Formula, Space group, System, Theory, Lowest optical-branch frequency at the BZ center (negative for an imaginary mode) [cm^-1]
In3GaSe2S2, P3m1, "ε_biax = -3% in the (0001) plane, all other strains zero", PET-OMat-S+D3(BJ) (machine-learned potential), 21.26
VW3CN3, P3m1, -, PET-MAD-S 1.6 (machine-learned potential), 76.07